| Crystal | Symmetry | Case | Theory | Remark | Result |
|---|---|---|---|---|---|
| SiH3SiHSiH3 adsorbed on the Si-terminated Mo3Si(110) surface precovered with 8.9 Si atoms/nm² | - | surface cell area 1.35 nm² | optB88-vdW//rev-vdW-DF2 | the same calculation in rev-vdW-DF2 missed its lab check on clean surfaces; an adsorbate has partly split | adsorption energy relative to that on the clean surface (positive = destabilized) 0.82 eV |
| reaction AlH2(Me-amd)* → AlH2* + Me-amd* on Al-terminated NiAl(100) | - | Me-amd: N,N'-dimethylacetamidinate | rev-vdW-DF2 | this method missed its lab check; the barrier may be far too high, as the path may not begin at the reactant's lowest pose | reaction barrier measured from the adsorbed reactant 0.84 eV; apparent activation energy relative to the gas-phase reactant -2.86 eV |
| monoclinic ZrO2 | - | tungsten-for-zirconium substitution, charge 0, spin 1, about C1 symmetry, nucleus: W with 7 O at 2.02 to 2.20 Å, part of the defect and with the most spin | DD-PBE0 on HSE06 geometries | - | spin-up minus spin-down electron count in the atom's Voronoi cell 1.491 electrons |
| amorphous ternary oxide containing indium and zinc in a mole ratio of 1 to 1 | - | O atom (bonded to 4 In; 3.80 Å from the defect) at interstitial H (charge +1; as a hydroxyl; nearest metals Zn at 2.5 Å, Zn at 2.5 Å, In at 2.7 Å, In at 3.0 Å and In at 3.0 Å) | r²SCAN | such values missed their lab check; a learned potential made the glass | oxygen-17 quadrupolar coupling C_Q -3.47 MHz; EFG asymmetry parameter η 0.29 |
| polar o-Hf0.5Zr0.5O2 with 6.25% of the cations replaced by Sn | - | ε = 0% (biaxial), (001) film, Hf15Zr15Sn2O64 SQS supercell, uniform P reversal, oxygen moving across the cation planes via a Pbcm structure | r2SCAN+rVV10 | - | saddle-point volume per cation site 32.69 Å^3; computed Eg (at the transition state) 4.43 eV |
| the reaction Co(iPr-amd)2* → Co(CH3CH(CH3)NC(CH2)NCH(CH3)CH3)(iPr-amd)* + H* on Si-terminated CoSi2(111) precovered with 16.1 Si per nm² | - | 1.49 nm² cell, iPr-amd: N,N'-diisopropylacetamidinate | rev-vdW-DF2 | this method missed its lab check on clean surfaces' barriers | reaction barrier measured from the adsorbed reactant 1.19 eV; apparent activation energy relative to the gas-phase reactant -0.41 eV |
| FeCl2 (10-14) | - | reaction Fe* + 2 Cl* + 2 NH3(g) → Fe vacancy + FeCl2(NH3)2(g) at a top Fe atom (originally bonded to 5 Cl), 1.50 nm² surface cell | r2SCAN+rVV10 | not checked against measurements; includes a rearrangement of the surface; the vacancy's form may be peculiar to r2SCAN+rVV10 | total reaction energy per atom removed 0.23 eV |
| gas-phase protolysis of the vanadium complex V(N(CH3)2)4 by N2H4 to give V(N(CH3)2)3(NH2NH) + HN(CH3)2 | - | - | ωB97M-V//ωB97X-D3(BJ) | this method missed its lab check on activation energies; part of the path wasn't followed, so the barrier may be higher | ΔH‡ (298 K, doublet path, vs. separated reactants) 57.9 kJ mol⁻¹ |
| amorphous InGaZnO_x (In/Ga/Zn molar ratio 3/2/1) | - | Ga atom (neighbours O at 1.84, 1.84 and 1.95 Å; H at 1.60 Å; nearest metal Zn at 2.83 Å; 1.6 Å from the defect) at an O vacancy holding one H (charge +1; as H on metal; the missing O was bonded to 1 In, 1 Ga and 2 Zn; nearest metals Ga at 1.9 Å, Zn at 2.3 Å, In at 2.5 Å, Zn at 2.6 Å and Ga at 3.2 Å) | r²SCAN | not checked against measurements; a learned potential made the glass; includes a lasting rearrangement of the glass; without the cell's charged background, about 0.2 eV higher per unit of positive charge; with the core hole its sign may differ | Ga 1s BE shift (initial state only) vs. mean Ga BE of the defect-free film 0.67 eV; Ga 1s binding energy shift in the initial-state approximation, relative to the same atom without the defect 0.33 eV |
| the third transition state in the aqueous cleavage of the Si-Ge bond of Si(OH)F2-GeH3 (a cluster model of SiGe) by F⁻ | - | 3 further explicit waters, etchant at 1 mol/L, associative path; at this point: H transfer | B3LYP-D4/C-PCM | - | length of the Si–Ge bond to the leaving group 4.186 Å; magnitude of the imaginary wavenumber 471 cm-1 |
| c-Si | - | substitutional silver dopant, charge +1, spin 1, about Cs symmetry, nucleus: Si with 4 Si at 2.35 to 2.36 Å, 6.79 Å from the atom with the most spin, mean of 5 alike | PBEsol on HSE06 geometries | the ground state is unsure | spin-up minus spin-down electron count in the atom's Voronoi cell 0.031 electrons |
| cubic Mo | Im-3m | F randomly substituted for Mo, 6.0 for every 100 atomic sites of the perfect crystal | GGA-PBEsol | many defects may have changed form on relaxing | typical F–F nearest-neighbor distance 2.58 Å; typical nearest-neighbor distance from F to Mo 2.16 Å; typical Mo–Mo nearest-neighbor distance 2.65 Å |